First-principles data

vdW-DF-C09 predicts that monoclinic Ta3NbCr2N6 [Pm] (spins ferromagnetic) has a mean density of states in a window of roughly ±0.4 eV centred on EF of 0.430 states/eV per atom, an electron spin polarization in an energy window around EF of 62.34 % and a largest on-site spin moment of 1.433 μ_B.

optB88-vdW gives 3R-CuRhO2 (+1.6% uniaxial strain along [1-100]) (remark: doubtful) a hole conductivity effective mass (directional harmonic mean) of 1.903 m₀.

DFT (PBE) gives monoclinic AlIn2Ga3N6 [Cm] (+1.5% uniaxial strain along [100], other dimensions held) an average nearest-neighbour interatomic distance of 1.976 angstrom, a d_min(Ga–first shell) of 1.939 angstrom and a longest center-to-vertex distance in the Ga coordination polyhedron of 2.056 angstrom.

r2SCAN meta-GGA predicts that IrIn [Pm-3m] (+1% biaxial strain in the (001) plane) has a mean density of states in a window of roughly ±0.2 eV centred on EF of 0.532 states/eV per atom and an average vF of 3.517 10⁵ m/s.